Calculated properties

When the reaction O-H* + AlMe3 → O-AlMe2* + CH4 (first ligand exchange) on α-cristobalite SiO2(101) with 2.4 OSiMe3 and 2.4 OH per nm² (1.63 nm² cell) is calculated with HSE06-D3(BJ)//r2SCAN+rVV10 with a ωB97M-V cluster correction (remark: r2SCAN+rVV10 missed its lab check on barriers; includes a rearrangement after desorption), the overall barrier (largest rise from any state to a later one, desorption included) is 0.64 eV.
We ran HSE06-D3(BJ)//r2SCAN+rVV10 on the etch step *Hf + *OH + HF(g) + H2O(g) → *Hf-F + H2O(g) + H2O(g) (HF turning OH into H2O, with H2O as the proton's relay) on monoclinic HfO2(001) after amination, with 3.8 bridging NH2 and 3.8 bridging OH per nm² (1.06 nm² cell) (remark: not checked against measurements; a barrierless path may exist; a higher saddle may lie on the way; other bonds change too; the path doesn't form the gaseous product; the surface is metastable, as it has a lower form) and found that its overall barrier (largest rise from any state to a later one, desorption included) is 1.55 eV.